Computed values

1. ThAl2C (R-3m): r2SCAN formation energy 0.08 eV/atom
2. Y2SbBi (R-3m): PBE (remark: doubtful: it includes the strain energy of another functional's geometry) formation energy -1.06 eV/atom
3. AlBi2FeO6 (C2/m): r2SCAN (remark: doubtful: it includes the strain energy of another functional's geometry) formation energy -1.75 eV/atom
4. Ba3Hf2SnO9 (P4/mmm): vdW-DF2 formation energy -3.41 eV/atom
5. Ga6Al2PAs7 (P3m1): PBE (remark: doubtful: it includes the strain energy of another functional's geometry) formation energy -0.38 eV/atom
6. Ga3As2Sb (I-4m2): PBEsol formation energy -0.21 eV/atom
7. GeWO5 (I4mm): PBEsol formation energy -1.77 eV/atom
8. ZnTiSb2 (R3m): PET-OMAD-S (machine-learned potential) formation energy 0.18 eV/atom
9. Sc2YAlN4 (C2/m): LDA formation energy -1.99 eV/atom
10. SbPbS2 (P63/mmc): r2SCAN+rVV10 (remark: doubtful: it includes the strain energy of another functional's geometry) formation energy -0.16 eV/atom
11. HfSeTe (P63mc): r2SCAN (remark: doubtful: it includes the strain energy of another functional's geometry) formation energy -1.10 eV/atom
12. Au2AgSn (P-6m2): SevenNet-l3i5 (machine-learned potential) formation energy -0.07 eV/atom
13. hexagonal Rb3Bi (P63/mmc): revPBE (remark: doubtful: it includes the strain energy of another functional's geometry) formation energy -0.21 eV/atom
14. CsGeI3 (P4/mbm): r2SCAN+rVV10 (remark: doubtful: it includes the strain energy of another functional's geometry) formation energy -1.15 eV/atom
15. Rb3Co2F9 (P63/mmc): PBE+U formation energy -2.63 eV/atom
16. YTiZr2 (P3m1): r2SCAN (remark: doubtful: it includes the strain energy of another functional's geometry) formation energy 0.15 eV/atom